Simulation summary

bare Co(0001) substrate, ordered monolayer of the phosphonic acid C6H6F9O3P (R-PO(OH)2 → RPO3H* + ½ H2, R = 1H,1H,2H,2H-perfluorohexyl), 2.72 molecules per nm², 1 per cell
functional: optB88-vdW on rev-vdW-DF2 geometries
remark: not checked against measurements; uncertain by about 0.2 μB
change in the ferromagnetic slab's spin moment on coating: 0.0 μB per molecule